Computed values

With optB88-vdW, we obtain for a neutral Ag-on-Pt antisite in Pt4Ag5 (No. 139) (27-atom cell) a density of states within about 0.4 eV of the Fermi level of 0.581 states/eV per atom.

With SOGGA, we obtain for ScGaAl (No. 187) a density of states within about 0.4 eV of the Fermi level of 0.359 states/eV per atom.

With PBEsol, we obtain for a neutral Ag-on-Al antisite in Ag5Al (No. 123) (24-atom cell) a density of states within about 0.4 eV of the Fermi level of 0.295 states/eV per atom.

With LDA, we obtain for a Si atom occupying a Sb lattice site in Zr5GeSb3 (No. 193) (1 in 12) a density of states within about 0.4 eV of the Fermi level of 0.478 states/eV per atom.

With r²SCAN+SOC, we obtain for a neutral Se-on-Ag antisite in AgSn2TeSe3 (R-3m) (28-atom cell) a density of states within about 0.4 eV of the Fermi level of 0.340 states/eV per atom.

With BEEF-vdW, we obtain for Ba5Bi2P (No. 2) a density of states within about 0.4 eV of the Fermi level of 0.603 states/eV per atom.

Calculations on MAX-phase Ta2GaC with HSE12 yield a density of states within about 0.4 eV of the Fermi level of 0.263 states/eV per atom.

With HISS, we obtain for a Ga atom occupying an Al lattice site in Ta2MoAlN2 (No. 129) (1 in 8) a density of states within about 0.4 eV of the Fermi level of 0.217 states/eV per atom.

Calculations on Ni substituting for Cu (site 3 of 3) in Mg3IrCu2 (P-3m1) (1 in 12) with r²SCAN yield a density of states within about 0.4 eV of the Fermi level of 0.337 states/eV per atom.

With r²SCAN+rVV10+SOC, we obtain for a W atom occupying a Nb lattice site in NbB3 (No. 15) (25% W) a density of states within about 0.4 eV of the Fermi level of 0.245 states/eV per atom.

Calculations on a neutral vacant Te site (site 1 of 6) in WMo3S2Te6 (No. 6) (24-atom cell) with HSE06+D3(BJ) yield a density of states within about 0.4 eV of the Fermi level of 0.239 states/eV per atom.

Calculations on a Zn atom occupying a Mg lattice site in Mg2Hf2Ti (No. 139) (1 in 10) with r²SCAN+SOC yield a density of states within about 0.4 eV of the Fermi level of 0.728 states/eV per atom.

Calculations on NbMoAs2 (Pc) with optPBE-vdW yield a density of states within about 0.4 eV of the Fermi level of 0.548 states/eV per atom.

With AM05, we obtain for Ca2Pt3PdGe4 (No. 115) a density of states within about 0.4 eV of the Fermi level of 0.458 states/eV per atom.

Calculations on a Se atom occupying a Te lattice site in Nb5Te (No. 12) (1 in 4) with HSE06 yield a density of states within about 0.4 eV of the Fermi level of 0.535 states/eV per atom.

Calculations on La5NS4 (No. 12) with HSE06 yield a density of states within about 0.4 eV of the Fermi level of 0.345 states/eV per atom.